Simulation summary

a-In-Zn-O (cation ratio In:Zn = 1:5), H atom (neighbours In at 1.78 Å (which has 5 O); nearest O at 2.61 and 2.73 Å) at interstitial H (charge -1; as H on metal; nearest metals In at 1.8 Å, Zn at 2.7 Å, In at 2.8 Å, Zn at 2.9 Å and Zn at 2.9 Å) by HSE06 on r²SCAN geometries (remark: such values missed their lab check, which had only other elements; a learned potential made the glass; usually not the lowest form at this charge; includes a lasting rearrangement of the glass) -> quadrupole coupling C_Q of ²H 0.047 MHz, field-gradient asymmetry η 0.05
the reaction H2* → 2 H* on Al/Ni-terminated NiAl(110) precovered with 7.5 I per nm², 0.94 nm² cell by RPBE//rev-vdW-DF2 (remark: not checked against measurements) -> reaction energy (each species adsorbed separately) 0.37 eV
a-In-Ga-O (cation ratio In:Ga = 2:1), O atom (bonded to 1 In and 2 Ga; 2.87 Å from the defect) at an O vacancy holding two H (charge +2; as one H on metal and a hydroxyl; the missing O was bonded to 2 In and 2 Ga; nearest metals Ga at 1.9 Å, In at 2.2 Å, In at 2.3 Å, Ga at 3.3 Å and Ga at 3.5 Å) by DFT-r2SCAN (remark: not checked against measurements; a learned potential made the glass; without the cell's charged background, about 0.2 eV higher per unit of positive charge; with the core hole its sign may differ) -> initial-state O 1s binding-energy shift (relative to its element's mean in the defect-free film) 0.29 eV, initial-state O 1s binding-energy shift (relative to the same atom without the defect) 0.23 eV
TiAlN2 (I41/amd, #141), Ar trapped at a vacancy of Ti by DFT-r2SCAN (remark: not checked against measurements; the small cell strains the interstitial, raising its energy; the lone vacancy reconstructs, with one Al atom moved from its own site to a site of Ti) -> log10 of the vacancies per host atom needed to trap half of the Ar (100 °C) -73.4, log10 of the vacancies per host atom needed to trap half of the Ar (400 °C) -40.7, log10 of the vacancies per host atom needed to trap half of the Ar (800 °C) -25.5